Computed values

gaseous Zr(NMe2), name: (dimethylamido)zirconium | PBE0-D3(BJ)//ωB97X-D3(BJ) (remark: a ground state's spin is unsure) | electronic energy of the quartet relative to the doublet: -0.01 eV
α-cristobalite SiO2(101) slab bearing 4.9 single silanols (≡Si-OH) per square nanometer of surface, band of the antisymmetric N-H stretch of NH2 bonded to Mo (one mode per cell) at the reacting site after the step O-MoCl4* + NH3 → O-MoCl3(NH2)* + HCl (earlier: MoCl5 binds at O-H and loses Cl as HCl), 1.6 nm² supercell | DFT (PBEsol) (remark: not checked against measurements; the product may have lower forms) | infrared band strength per cell for out-of-plane polarisation: 0.1 km/mol
gas-phase reaction Mo(cyclo[CH2CHCHCHCHCHCH])(CO)2 + Si(OH)(NH2)3 → MoH(cyclo[CH2CHCHCHCHCHCH])(OSi(NH2)3)(CO)2, second reactant: a molecular model of a silanol on nitride; surface modeled: silicon nitride | PBE0-D3(BJ)//ωB97X-D3(BJ) (remark: not checked against measurements) | H(TS) − H(separated reactants) at 298 K on the singlet (S = 0) surface: -1.0 kJ mol⁻¹
fcc Cu, diffusion of copper-site nickel via copper vacancies, path: the lowest for long-range travel | RPBE | migration energy: 1.00 eV
W/W via interface, bcc (110) on both sides, with 3.5 N atoms/nm² at the interface, listed in order from bottom to top, close-packed rows aligned in plane | r2SCAN + Landauer transport (remark: this method missed its lab check on sharp joins of pure metals; an idealized interface) | RA product: 0.693 fΩ m² | mean electron reflectivity: 35.7 % | areal Landauer conductance: 0.5150 ×10¹⁵ S/m²
clean TiN(100), reaction imidazole → C3H3N2* + H* (by C-H scission, with the H going to the surface's N), 1.16 nm² surface unit cell | rev-vdW-DF2//r2SCAN+rVV10 (remark: r2SCAN+rVV10 missed its lab check on barriers; its electronic state is in doubt) | E_TS − E_IS, with the adsorbed state as initial state (IS): 1.15 eV | transition-state level, with the zero of energy at the separated reactants: 0.12 eV
an isolated pair of neutral P and Co atoms, lowest electronic state found, spin-unrestricted | scalar-relativistic r2SCAN | excess of α over β electrons at an interatomic distance of 1.8 Å: 4 | excess of α over β electrons at an interatomic distance of 2 Å: 4
InGaZnO4 [P2/m], H_{i}-F_{i}, Ga and Zn ordered in rows, charge +1, spin 1/2, about C1 symmetry, nucleus: Zn with 4 O at 1.96 to 2.02 Å, 2.02 Å from the atom with the most spin | r2SCAN on HSE06 geometries (remark: a lower, rearranged state exists; the isotropic part lacks core polarization) | isotropic hyperfine coupling constant of ⁶⁷Zn: -13.7 MHz | axial component (A∥ − A_iso)/2 of the ⁶⁷Zn hyperfine tensor: -1.56 MHz
trimethyl(pyrrolidino)silane adsorbed on hydroxylated α-Al2O3(0001), with 15.3 bridging OH per nm², 0.73 intact molecules per nm² | ωB97M-V//r2SCAN+rVV10 (remark: not checked against measurements) | binding energy to the surface (negative if bound): -0.97 eV
amorphous indium gallium zinc oxide with an atomic ratio of In:Ga:Zn = 3:1:2, O atom (neighbours Zn at 1.93 Å (which has 5 O), Zn at 1.97 Å (4 O), In at 2.13 Å (5 O), In at 2.17 Å (6 O); 2.39 Å from the defect) at interstitial H (charge 0; as H on metal; nearest metals Zn at 1.7 Å, In at 1.9 Å, In at 2.8 Å, Zn at 2.9 Å and Zn at 3.0 Å) | HSE06 on r2SCAN geometries (remark: a learned potential made the glass; the structure isn't a minimum in HSE06; this form is never the stable one in HSE06) | ¹⁷O isotropic hyperfine coupling constant: -24.7 MHz | principal ¹⁷O hyperfine coupling constant of smallest magnitude: -0.3 MHz | principal value of A(¹⁷O) with the second-largest magnitude: -0.6 MHz | largest-magnitude principal value of the ¹⁷O hyperfine tensor: -73.4 MHz
amorphous indium gallium zinc oxide with an atomic ratio of In:Ga:Zn = 2:1:3, Zn atom (bonded to 5 O; to 4 O without the defect; 3.16 Å from the defect) at an O vacancy holding one H (charge -1; as H on metal; the missing O was bonded to 2 In and 2 Zn; nearest metals Zn at 1.9 Å, In at 1.9 Å, Zn at 2.3 Å, In at 2.6 Å and Zn at 3.7 Å) | LAK on r2SCAN geometries (remark: such values missed their lab check; a learned potential made the glass; it may ionize in a larger cell; metals trap two of the electrons, and in HSE06 such forms are almost never as stable as charge +1) | zinc-67 quadrupolar coupling C_Q: -18.5 MHz
H-passivated Si(111) slab, one H per top Si atom, with 3.5 HF per square nanometre adsorbed on it, reaction HF(g) → HF(surface, split or whole), surface unit cell of 1.15 nm² | rev-vdW-DF2//r2SCAN+rVV10 (remark: r2SCAN+rVV10 missed its lab check on metals; a rebuilt layer, which a real surface needn't reach) | cumulative average reaction energy up to this coverage, starting from zero: -1.02 eV | average ΔE of reaction over the coverage range from 2.6 per nm² to the present coverage: -0.98 eV
bare Mo(110), reaction MoO2Cl2 → MoOCl2* + O* at a full inhibitor layer of acetic acid (bound by AcOH → C2H3O* + O* + ½ H2; 3.9 per nm²), 1.54 nm² cell, gas at 10 Pa | transition-state theory on r2SCAN+rVV10 (remark: not checked against measurements; its electronic state is in doubt; with estimated vibrations) | Arrhenius activation energy at 400 °C, relative to the adsorbed state: 0.14 eV | log10 of the pre-exponential factor for the reaction from the adsorbed state in s⁻¹ at 400 °C: 13.2 | log10 of the rate constant from the adsorbed state in s⁻¹ at 400 °C: 12.1 | log10(k_rev/s⁻¹) at 400 °C: 8.0 | log10 of the forward rate per site in s⁻¹ at 400 °C, ignoring the reverse reaction: 4.2
gaseous Sc(SiMe3)Cl2, name: dichloro(trimethylsilyl)scandium | ωB97M-V//ωB97X-D3(BJ) | ΔE_relax (cation, neutral geometry → rearranged cation geometry): -0.96 eV | E(anion//anion) − E(anion//neutral): -0.33 eV
one Ir atom on free-standing monolayer 1H-MoSe2 with a vacancy of one Mo and three of its Se neighbours (cut from the upper face), at the transition state for passing through | r2SCAN+rVV10 (remark: the top is a crossing of two electronic states) | deformation energy of the sheet: 1.37 eV
uncovered (0001) face of ruthenium, band of the C-N stretch of NH bonded to C and Ru (mixed with the bend of CH bonded to two C and Ru; one mode per cell) at the reacting site after the step aniline → NHPh* + H* (aniline dissociates at a bond to H), 1.0 nm² supercell | r2SCAN+rVV10 (remark: such values missed their lab check in r2SCAN+rVV10; the product may have lower forms) | ν̃_harm: 1270 cm^-1
amorphous HfO2 with 6.7×10¹⁴ OH/cm², reaction O-H* + Si(nPr)(OMe)3 → O-Si(nPr)(OMe)2* + MeOH (Si(nPr)(OMe)3 = trimethoxy(propyl)silane), 1.19 nm² surface unit cell, gas-phase pressure of 10 Pa | transition-state theory on r2SCAN+rVV10 (remark: not checked against measurements; one patch of a glass that a learned potential made; other bonds change too) | E_A (Arrhenius) for volatile product desorption at 250 °C: 0.79 eV | log10 of the product desorption prefactor in s⁻¹ (250 °C): 17.5 | log10 of the desorption rate constant of the gaseous product in s⁻¹ at 250 °C: 9.9
Si-O bond breaking by HF(aq) in SiO2 modeled as a Si(OH)F2-OSiH3 cluster, extra explicit waters: 3, etchant: 1 M, mechanism: associative | ωB97M-V/SMD//B3LYP-D4 (remark: this method missed its lab check) | electronic energy ΔE of the prereaction complex referenced to the free reactants: -32.5 kJ mol⁻¹ | ΔE_elec of TS1 (Si–F formation, 2 H transfers) vs. separated reactants: -20.7 kJ mol⁻¹ | electronic energy of adduct IM1 with respect to the separated reactants: -53.1 kJ mol⁻¹ | ΔE_elec of the H-transfer transition state TS2 vs. separated reactants: -29.7 kJ mol⁻¹ | electronic energy of the adduct intermediate IM2 with respect to the separated reactants: -34.1 kJ mol⁻¹ | ΔE_el of the Si–O bond-breaking transition state TS3 vs. separated reactants: -25.7 kJ mol⁻¹
V_O point defect at the 180° DW on (010) in o-Hf0.5Zr0.5O2 (Pca2_1), with the tetragonal pattern kept and the polar layers in register, cations ordered in planes that alternate along c, at +1% biaxial strain across the polar axis, charge +2, defect at (0.25, 0.75, 0.25) of the non-polar parent's cell, 3-fold O site, one defect per 53 Å² of wall, wall moving with oxygen staying in its cation tetrahedron | r2SCAN on r2SCAN+rVV10 geometries (remark: not checked against measurements) | energy barrier for moving the defect-free domain wall over the same wall area: 0.203 eV
the gas-phase dissociative electron attachment e⁻ + Mo(NtBu)2Me → Mo(NtBu)Me + NtBu⁻ | B2GP-PLYP-D3(BJ)//ωB97X-D3(BJ) (remark: not checked against measurements; the double hybrid and the other functionals disagree) | thermochemical threshold at 0 K: 5.10 eV
post-reactive complex for MoF6 + Zn(C2H5)2 → Mo(C2H5)F5 + Zn(C2H5)F (ligand exchange, gas phase), S = 0 | PBE0-D3(BJ)//ωB97X-D3(BJ) (remark: not checked against measurements) | ΔH_298 with respect to the isolated reactants: -100.9 kJ mol⁻¹
Pt_Ni defect 2.1 Å beneath the Al/Ni-terminated (110) surface of NiAl | r2SCAN+rVV10 on rescaled rev-vdW-DF2 geometries (remark: the same calculation in rev-vdW-DF2 missed its lab check on pure metals) | formation energy of substitutional Pt on the Ni site, referenced to solid Pt and ferromagnetic solid Ni: -0.67 eV | seg. energy (ref. like site at depth 4.2 Å, negative favors this site): -0.14 eV
MoCl4 [P-31m] | rev-vdW-DF2 (remark: has imaginary modes; open d shells are described poorly without a U) | closest Cl–Cl separation: 3.049 Å | closest Cl-Mo contact: 2.287 Å | closest Mo–Mo separation: 3.201 Å
gas-phase ligand-exchange reaction IrF6 + SiH3N(CH3)2 → Ir(N(CH3)2)F5 + SiH3F | transition-state theory with Eckart tunneling on PW6B95-D3(BJ)//ωB97X-D3(BJ) (remark: not checked against measurements; in ωB97M-V at 300 °C it's limited by collisions, so only an upper bound; needs a change of spin, so may be far slower; overstated, as the saddle lies below the reactants; strong spin-orbit coupling is left out) | log10 of the high-pressure-limit rate constant (cm³ molecule⁻¹ s⁻¹) at 100 °C on the quartet surface: -9.5 | log10 of the high-pressure-limit rate constant (cm³ molecule⁻¹ s⁻¹) at 200 °C on the quartet surface: -9.5 | log10 of the high-pressure-limit rate constant (cm³ molecule⁻¹ s⁻¹) at 300 °C on the quartet surface: -9.5 | log10 of the high-pressure-limit rate constant (cm³ molecule⁻¹ s⁻¹) at 400 °C on the quartet surface: -9.6
the gas-phase reaction ScCp2(iPr) → ScCp2 + iPr | a collision-limit estimate on r2SCAN-D4//PBE0-D3(BJ) (remark: not checked against measurements) | log10 k_∞ (s⁻¹), upper bound, 200 °C: -2.3 | log10 k_∞ (s⁻¹), upper bound, 300 °C: 1.6 | log10 k_∞ (s⁻¹), upper bound, 400 °C: 4.4
CH2CHCHCO* → CHCHCHCO* + H* on Rh(211) | harmonic transition-state theory on RPBE//rev-vdW-DF2 | 200 °C forward rate constant, log10(k/s⁻¹): 5.8 | 300 °C forward rate constant, log10(k/s⁻¹): 7.0 | 400 °C forward rate constant, log10(k/s⁻¹): 7.9 | log10 of the reverse rate coefficient in s⁻¹ per surface site at 300 °C, for unit coverages of the reacting species: 7.1 | common logarithm of the reaction probability per molecule striking the surface from the gas at 300 °C: 0.0
gas-phase reaction PMe2(NHtBu) → PMe2 + NHtBu | PBE0-D3(BJ) (remark: not checked against measurements) | BDE at 298 K: 304.4 kJ mol⁻¹ | ΔS(298 K, 1 bar) for the reaction: 193 J/(mol K)
gaseous GeMe3(OiPr), name: isopropoxytrimethylgermane | ωB97X-D3(BJ) | shortest Ge–C bond length (central atom to ligand): 1.938 Å | longest Ge–C distance from the central atom to a ligand: 1.949 Å | distance between Ge and O: 1.791 Å | narrowest C–Ge–C angle: 111 deg | max. bond angle C-Ge-C: 112 deg | smallest C–Ge–O valence angle: 104 deg
MoO2Cl2 + NH3 → Mo(NH2O)(OH)Cl2 (addition, gas phase) | PW6B95-D3(BJ)//ωB97X-D3(BJ) (remark: not checked against measurements; spin-contaminated; part of the path wasn't followed, so the barrier may be higher) | H(TS) − ΣH(isolated starting reactants) at 298 K for step 2 of 2 on the singlet path: 309.1 kJ mol⁻¹
reaction of HF2⁻(aq) with the silicon nitride model cage Si4(NH)6 that breaks the Si–N bond of SiH-NH at one corner (remaining corners terminated with H), 3 additional explicit H₂O, etchant at 1 mol L⁻¹, alternative pathway (associative) rather than the lowest found | LC-ωPBE-D3(BJ)/SMD//B3LYP-D4 (remark: this method missed its lab check; ωB97M-V's Si-N barriers are far below those from measured etch rates) | Gibbs free energy barrier at 25 °C (largest rise from the reactants or any preceding minimum): 46.6 kJ mol⁻¹
Cu_Co defect 4.1 Å beneath the Al/Co-terminated (110) surface of CoAl | rev-vdW-DF2 (remark: this method missed its lab check on pure metals) | formation energy of substitutional Cu on the Co site, referenced to solid Cu and ferromagnetic solid Co: 1.00 eV
amorphous indium gallium zinc oxide with an atomic ratio of In:Ga:Zn = 1:2:1, In atom (neighbours O at 2.07, 2.11, 2.21, 2.23 and 2.28 Å; nearest metal Ga at 2.98 Å; 3.61 Å from the defect) at an O vacancy holding one H (charge 0; as H on metal; the missing O was bonded to 1 In and 2 Ga; nearest metals Ga at 1.9 Å, In at 2.6 Å, Ga at 2.7 Å, In at 3.0 Å and In at 3.6 Å) | DFT (r2SCAN) (remark: not checked against measurements; a learned potential made the glass; this method's Ga and In couplings were 30 to 70% too small in two measured radicals; the isotropic part lacks core polarization; this form is never the stable one in HSE06) | isotropic hyperfine constant A_iso of ¹¹⁵In: 44.9 MHz | principal hyperfine parameter A_ii of ¹¹⁵In (smallest in magnitude): 42.6 MHz | intermediate-magnitude principal value of the ¹¹⁵In hyperfine tensor: 43.8 MHz | ¹¹⁵In HFCC (largest-magnitude principal component): 48.2 MHz